| formula | space group | theory | result |
|---|---|---|---|
| lanthanum monoxide | I4̄3m | r2SCAN+rVV10 | ⟨q_Bader⟩(La) 1.46 e; ⟨q_Bader⟩(O) -1.46 e |
| Fe₃At₈ | C2/m | r2SCAN+rVV10 | ⟨q_Bader⟩(Fe) 0.89 e; ⟨q_Bader⟩(At) -0.34 e |
| SrAuZn₂Al | Imm2 | DFT (r2SCAN) | ⟨q_Bader⟩(Sr) 1.40 e; ⟨q_Bader⟩(Au) -1.75 e; ⟨q_Bader⟩(Zn) -0.35 e; ⟨q_Bader⟩(Al) 1.05 e |
| lanthanum cobaltate | Pnma | r2SCAN+U | ⟨q_Bader⟩(Co) 1.54 e; ⟨q_Bader⟩(O) -1.24 e |
| GaC₄N₂H₄I₃ | P1̄ | r2SCAN+rVV10 | ⟨q_Bader⟩(Ga) 1.19 e; ⟨q_Bader⟩(C) 0.56 e; ⟨q_Bader⟩(N) -1.32 e; ⟨q_Bader⟩(H) 0.12 e; ⟨q_Bader⟩(I) -0.42 e |
| Ca₃La₃Pd₄ | Amm2 | DFT (r2SCAN) | ⟨q_Bader⟩(La) 1.22 e; ⟨q_Bader⟩(Pd) -1.69 e |
| NaPbAcCl₆ | P4₂nm | r2SCAN+rVV10 | ⟨q_Bader⟩(Na) 0.89 e; ⟨q_Bader⟩(Pb) 1.36 e; ⟨q_Bader⟩(Ac) 2.28 e; ⟨q_Bader⟩(Cl) -0.75 e |
| Ti₂VSbN | Cmcm | DFT (r2SCAN) | ⟨q_Bader⟩(Ti) 1.28 e; ⟨q_Bader⟩(V) 0.73 e; ⟨q_Bader⟩(Sb) -1.37 e; ⟨q_Bader⟩(N) -1.92 e |